Simulation summary

Cu2Ba3Li3P2 in R3m, rhombohedral; r2SCAN; volume per atom: 24.9 Å³/atom
GaInSb2 at −2% strain; PBEsol; energy above the parent binary compounds: 15.6 meV/atom
Ga5CuS8 in F-43m, cubic; a learned potential, on a structure that the potential relaxed and DFT didn't; equilibrium volume V_0 from ML force field relaxation only (no DFT relaxation): 18.12 Å³/atom; MLIP formation energy (MLIP-relaxed structure, no DFT relaxation): -0.749 eV per atom; ΔE_MLIP vs. competing phases (MLIP-relaxed, not DFT-relaxed): 94 meV/atom
LiAlAs2O7 in C2; r2SCAN; crystal density: 4.13 g cm⁻³; ΔE vs. competing phases: -12 meV/atom; cohesive energy: 4.78 eV per atom [expt.: LiAlAs2O7 (monoclinic): density = 4.146 g/cm³ (calculated from lattice parameters, X-ray)]